Computed values

[GGA-PBE] Sr₆SiGeO₂ in Pmma, No. 51, (001) in-plane biaxial strain of +0.8%: d_max from Ge to its first coordination shell = 3.335 Å, out-of-plane strain normal to (001) = -0.434 %
[rev-vdW-DF2] Ge₄SSe₃ in Pmm2, No. 25, external pressure of 4.5 GPa: d_max from Ge to its first coordination shell = 2.758 Å, volumetric change = -9.959 %
[GGA-PBE] GeSi₂N₄ in P2₁/m, No. 11, (001) in-plane biaxial strain of +1%: d_max from Ge to its first coordination shell = 1.874 Å, out-of-plane strain normal to (001) = -0.716 %
[GGA-PBE] GeSiO4 in P2/c, +2% biaxial strain in the (001) plane: d_max from Ge to its first coordination shell = 2.029 Å, out-of-plane strain normal to (001) = -1.149 %
[r2SCAN meta-GGA] Sn₅Ge₁₁ in Pm, No. 6, (001) in-plane biaxial strain of -0.8%: d_max from Ge to its first coordination shell = 2.663 Å, out-of-plane strain normal to (001) = 0.283 %
[r2SCAN meta-GGA] ZrTi₉Ge₆ in Amm2, No. 38, external pressure of 3 GPa: d_max from Ge to its first coordination shell = 3.075 Å, volumetric change = -2.043 %
[GGA-PBE] TiNbGe₂Si₂ in C2, No. 5, (100) in-plane biaxial strain of -1.6%: d_max from Ge to its first coordination shell = 3.306 Å, out-of-plane strain normal to (100) = 0.715 %
[GGA-PBEsol] W₃Hf₅Si₆Ge₂ in Pmm2, No. 25, +1.2% axial strain in the [010] direction: d_max from Ge to its first coordination shell = 3.188 Å, ⟨ε⊥⟩ = -0.573 %
[GGA-PBEsol] GeSi₃O₈ in C2, No. 5, (100) in-plane biaxial strain of -0.8%: d_max from Ge to its first coordination shell = 1.743 Å, out-of-plane strain normal to (100) = 0.054 %
[GGA-PBE] GeSi5N8 in Pm, -3.6% biaxial strain in the (001) plane: d_max from Ge to its first coordination shell = 1.827 Å, out-of-plane strain normal to (001) = 2.570 %
[GGA-PBE] HfGeO4 in Cmmm: d_max from Ge to its first coordination shell = 1.974 Å
[GGA-PBEsol] Pd₂Ni₂SiGe₃ in Pm, No. 6, (001) in-plane biaxial strain of +3%: d_max from Ge to its first coordination shell = 2.939 Å, out-of-plane strain normal to (001) = -3.467 %